Computed values

Within DD-RSH-CAM, an interstitial C atom in ordered Ge₀.₂₅Si₀.₇₅ (P-4m2) (ordered phase of the alloy) (remark: a lower state may be missing; a charge may not be stable; this method missed its lab check) is found to have a charge-state transition level (0/-) under the CBM of 0.01 eV.
A surface Ni atom (bonded to 9 Ni, and to N of the adsorbate; 0.1 Å above the adsorbate-free surface's top heavy atom; one of 4 alike) beside the adsorbed product of the step N2H4 → NH2* + NH2* (N2H4 dissociates at its N-N bond) on pristine Ni(111) (adsorption density 1.20 nm⁻²) was studied in r2SCAN ΔSCF on r2SCAN+rVV10 geometries (remark: the product may have lower forms; about the mean of a spin-split line), where its binding energy offset of the nickel 2p3/2 photoemission peak from the substrate's own peak equals 0.11 eV, its initial-state contribution to the Ni 2p3/2 core-level shift relative to the substrate peak equals -0.17 eV and its final-state (screening) contribution to the Ni 2p3/2 binding energy shift from the substrate line equals 0.28 eV.
Within r2SCAN on HSE06 geometries, the complex formed by La on the Al site and Zn on the Al site in α-aluminum(III) oxide (charge 0, spin 1/2, about C1 symmetry, nucleus: O with 2 Al at 1.87 to 1.91 Å, 1 Zn at 2.06 Å, 1 O at 2.14 Å and 1 La at 2.19 Å, 2.14 Å from the atom with the most spin) is found to have a ¹⁷O quadrupolar coupling constant CQ of -4.98 MHz and a Voronoi spin population of the atom of 0.337 electrons.
An O atom (bonded to 1 In and 3 Zn; 2.66 Å from the defect) at interstitial H (charge +1; as a hydroxyl; nearest metals Ga at 2.5 Å, In at 2.7 Å, Zn at 2.7 Å, Zn at 2.7 Å and Zn at 2.9 Å) in amorphous In-Ga-Zn oxide (In:Ga:Zn = 1:1:2) was studied in r2SCAN meta-GGA (remark: such values missed their lab check; a learned potential made the glass), where its electric quadrupole coupling constant C_Q of the O-17 nucleus equals -2.74 MHz and its electric-field-gradient (EFG) asymmetry η equals 0.46.
Within r2SCAN on r2SCAN+rVV10 geometries, the reaction Si-N + HCl → Si-Cl + H-N of one molecule with one Si-N bond in a-Si₄O₅N₂ (mean from a sample of 3 typical bonds) (remark: barely checked against measurements; a learned potential made the glass; probably about 0.2 eV too low, to judge by coupled cluster on molecules; many such bonds gave no path; at some sites the attacked bond doesn't fully break; at some sites a higher saddle may lie on the way) is found to have a ΔE‡ (relative to the separated gas molecule and glass) of 1.60 eV and a transition-state energy above the molecule's lowest state beside the bond of 1.29 eV.
Within RPBE//r2SCAN+rVV10, the reaction HI(g) → I(surface) + 1/2 H2(g) on rearranged form of bare C54-TiSi₂(001), after adsorbing 3.8 I per nm² (1.57 nm² surface cell) (remark: not checked against measurements; a rebuilt layer, which a real surface needn't reach; r2SCAN+rVV10's magnetism here may be an artefact) is found to have an integral reaction energy at this coverage, averaged from zero coverage of -1.43 eV.
Within ωB97X-D3(BJ), gaseous Sc(NEtMe)2(OH) (name: bis(ethylmethylamido)(hydroxo)scandium) is found to have a ZPVE of 6.343 eV.
F at the Σ3 (111)[1-10] symmetric tilt grain boundary in bcc W (interstitial solute, N/A = 5.75 nm⁻²) was studied in PBEsol + spin-orbit coupling + Landauer transport (remark: the same calculation in r2SCAN missed its lab check on pure metals' clean boundaries; the solute changed the boundary's structure; may not be converged), where its additional specific resistance due to the solute equals 0.41 fΩ m², its specific resistance equals 1.85 fΩ m², its mean reflection coefficient for electrons equals 59.5 % and its Landauer conductance per unit area equals 0.3210 ×10¹⁵ S/m².
Within transition-state theory on rev-vdW-DF2 with r2SCAN+rVV10's prefactor, a single In adatom on 4H-SiC(0001), with one H on each top Si atom (remark: the same calculation in r2SCAN+rVV10 missed its lab check on barriers; only a scale, as the barrier is under 3 kT) is found to have a surface-diffusion hop rate per path, lowest-barrier direction, 25 °C of 3.6e+11 s⁻¹, a surface-diffusion hop rate per path, lowest-barrier direction, 100 °C of 4.1e+11 s⁻¹, a surface-diffusion hop rate per path, lowest-barrier direction, 250 °C of 4.8e+11 s⁻¹ and a surface-diffusion hop rate per path, lowest-barrier direction, 400 °C of 5.3e+11 s⁻¹.
Within r2SCAN meta-GGA, an interstitial Ta atom in c-boron nitride is found to have a Bader charge of the Ta atom in charge state -1 of 1.22 e.
An In atom (with a share of the trapped electrons; neighbours O at 2.10, 2.12 and 2.21 Å; nearest metal In at 2.85 Å; 2.49 Å from the defect) at interstitial H (charge -1; as a hydroxyl; nearest metals Zn at 2.4 Å, In at 2.5 Å, Zn at 2.6 Å, In at 2.8 Å and In at 3.1 Å) in amorphous In-Zn mixed oxide with a molar In-to-Zn ratio of 2:1 was studied in r2SCAN meta-GGA (remark: a learned potential made the glass; metals trap two of the electrons, and in HSE06 such forms are almost never as stable as charge +1; includes a lasting rearrangement of the glass), where its number of s electrons gained within the atom's sphere on introducing the defect equals 0.14.
amorphous In-Ga-O (In:Ga = 1:5) containing one interstitial O₂ molecule (charge 0, as a triplet O2 molecule, with O bonded to In at 2.55 Å, and O bonded to no metal) was studied in r2SCAN meta-GGA (remark: a learned potential made the glass), where its bond distance R_O–O equals 1.213 Å, its highest harmonic wavenumber of the defect with the host atoms frozen equals 1496 cm⁻¹ and its average Bader effective charge of the O in question equals -0.08 e.
Within r2SCAN with a full core hole, an O atom (neighbours Ga at 1.87 Å (which has 4 O), Ga at 1.90 Å (4 O), Ga at 1.92 Å (4 O)) in amorphous Ga-Zn mixed oxide with a molar Ga-to-Zn ratio of 1:5 (defect-free quenched configuration #7, spectral broadening 1 eV, measured ZnO peak used as the energy calibration standard) (remark: not checked against measurements; a learned potential made the glass) is found to have a cross section at the 1st of 3 maxima in the O K-edge NEXAFS spectrum of 1.16 Mb, a X-ray absorption cross-section σ at the 2nd of 3 O K-edge peaks of 0.66 Mb and a peak absorption cross section σ_peak at the oxygen K edge (3rd peak out of 3) of 0.43 Mb.
The complex formed by Cd on the Ga site and O on the P site in cubic gallium monophosphide (minimum-energy configuration at every charge state) was studied in DD-r2SCAN (remark: not checked against measurements), where its algebraically smallest eigenvalue of Pij, the elastic dipole tensor, in the 0 charge state (positive if the crystal expands) equals -5.8 eV, its intermediate eigenvalue of the elastic dipole tensor in charge state 0 (positive for lattice expansion) equals -5.8 eV and its highest principal component of the elastic dipole tensor, P_max (charge state 0, positive for expansion of the host) equals -3.1 eV.
The reaction GaCl3(g) + NH2* → NH(GaCl2)* + HCl(g) (exchange with a surface group; the two bonds swap partners) at a surface Ga atom on otherwise adsorbate-free GaN(10-10) surface (with an H-terminated N neighbour, 1.32 nm² supercell) was studied in rev-vdW-DF2//r2SCAN+rVV10 (remark: not checked against measurements; other bonds change too; the saddle covers only part of the step), where its maximum uphill energy along the full pathway through desorption, from any state to any later one equals 3.01 eV.
Within r2SCAN meta-GGA, one C atom captured by the Ni monovacancy in nickel disilicide (Fm-3m) (C adjacent to 4 Si) is found to have a shortest C-Si interatomic distance of 1.82 Å and a C offset from the closest perfect-lattice Ni position (a vacancy) of 1.05 Å.
cyclo[C(CHCH2)CHCHCHCH] adsorbed on Ni-terminated δ-Ni2Si(100) (axes b < a < c) precovered with 15.3 Si per nm² (1.05 nm² cell) was studied in r2SCAN+rVV10//rev-vdW-DF2 (remark: the same calculation in rev-vdW-DF2 missed its lab check on clean surfaces), where its E_form using CH₄ gas and H₂ gas as references equals 8.02 eV and its adsorption energy penalty vs. the clean surface (positive = weaker binding) equals 1.17 eV.
Within HSE06 hybrid DFT, the complex formed by Fe on the Ga site and Li on the Ga site in monoclinic gallium sesquioxide (minimum-energy configuration at every charge state) (remark: the supercell may bias an open shell's anisotropy; not checked against measurements) is found to have a formation energy change ΔE_form of the defect in charge state 0 for a -1.5% hydrostatic change in cell volume of -9 meV, a formation energy change ΔE_form of the defect in charge state 0 for a +1.5% hydrostatic change in cell volume of -1 meV, a strain-induced shift in formation energy under -2% in-plane biaxial strain on (001), charge state q = 0 of -72 meV, a strain-induced shift in formation energy under +2% in-plane biaxial strain on (001), charge state q = 0 of 11 meV, a ΔE^f (q = 0, σ ∥ [100], ε = -1%) of -28 meV and a ΔE^f (q = 0, σ ∥ [100], ε = +1%) of 28 meV.
the gas-phase protolysis Rh(CH2CHCH2)3 + CH3C(O)OH → Rh(CH2CHCH2)2(CH3C(O)O) + CH3CHCH2 was studied in ωB97X-D3(BJ), where its d(Rh-C) for the reacting bond of reactant 1 equals 2.13 Å, its Mayer bond order in reactant 1 of the Rh–C bond involved in the reaction equals 1.77, its atomic charge of Rh in the first reactant from Hirshfeld population analysis equals 0.39 e, its bond distance d(H–O) (reactant 2, reacting bond) equals 0.97 Å and its H-O Mayer BO (reacting bond, reactant 2) equals 0.95.
a Ga vacancy near the interface of SiO2 on GaN(1-100) (4.3 Å into the GaN from interface 2, at a site bonded to 4 N) was studied in HSE06 hybrid DFT (remark: one site in one model; the defect moves or rebonds away from this site; not converged with the cell's size; this method missed its lab check), where its Hubbard U of the defect level, U_eff, with q = +3 as the middle charge state equals 1.18 eV, its Hubbard U of the defect level, U_eff, with q = +2 as the middle charge state equals -0.25 eV and its Hubbard U of the defect level, U_eff, with q = +1 as the middle charge state equals 0.01 eV.
N on O's site next to Ta on Hf's site in HfO2 (Pca21) (charge +1, spin 1/2, on the O site with 3 Hf at a mean 2.10 Å, about C1 symmetry, nucleus: O with 1 Ta at 2.07 Å and 2 Hf at 2.08 to 2.18 Å, 2.63 Å from the atom with the most spin) was studied in HSE06 hybrid DFT (remark: the electron may be partly the host's own), where its site-projected net spin of p character (PAW sphere) equals 0.030 electrons.
Within transition-state theory on RPBE//r2SCAN+rVV10, the reaction GeCl3* → GeCl2* + Cl* (decomposition of an adsorbed fragment; the group's Cl moves to a surface Si atom that is two bonds from its site, and its Ge atom bonds to a surface Si atom that is two bonds from its site) at the two atoms of one dimer (Si-GeCl3 and Si-Cl) on otherwise unpassivated Si(001)-(2×1) (2.36 nm² surface cell) (remark: r2SCAN+rVV10 missed its lab check on barriers; may be too high, as neighbouring dimers tilt alike at a saddle; the path was followed in a higher electronic state; the surface rearranged as it relaxed) is found to have a log10(k/s⁻¹) from the start of the reaction path at 400 °C of 11.5, a log10(k/s⁻¹) from the start of the reaction path at 600 °C of 11.8, a log10(k/s⁻¹) from the start of the reaction path at 800 °C of 12.1 and a log10(k/s⁻¹) from the start of the reaction path at 1000 °C of 12.2.
Within PBEsol on HSE06 geometries, a Ge dangling bond (backed by three Ge) (charge 0; spin moment 1 μB; 0.8 Å into the Ge from the interface; nearest its centre are Ge at 0.0 Å, Ge at 2.4 Å and Ge at 2.5 Å) in a stack of GeO₂/Ge(001) stack (remark: atoms' shifts narrowly missed their lab check; one small model of the interface) is found to have a defect-induced initial-state Ge 2p core-level shift for one atom 0.0 Å from the defect center of 0.06 eV, a defect-induced initial-state Ge 2p core-level shift for one atom 2.4 Å from the defect center of -0.01 eV, a change in Ge 2p binding energy on introducing the defect (initial-state model, 2-atom average at 2.5 Å from the defect centre) of -0.01 eV, a defect-induced initial-state O 1s core-level shift for one atom 3.2 Å from the defect center of -0.03 eV, a change in O 1s binding energy on introducing the defect (initial-state model, 2-atom average at 3.5 Å from the defect centre) of 0.00 eV and a defect-induced initial-state O 1s core-level shift for one atom 3.7 Å from the defect center of -0.01 eV.
A C atom (in C6H17N2Si; bonded to 2 H and Si, and to Si of the surface) of reacted SiMe2(NMe2)2 (split into C6H17N2Si (on N and Si) and H (on N)) on clean β-Si₃N₄(0001) surface (adsorption density 0.67 nm⁻²) was studied in PBEsol ΔSCF on r2SCAN+rVV10 geometries (remark: not checked against measurements; the surface is metastable, as it has a lower form; other products may be lower), where its C 1s core-electron binding energy shift (ΔCEBE) from C with 3 H and one Si as bonded neighbors in an isolated Me2Si(NMe2)2 molecule equals -0.21 eV.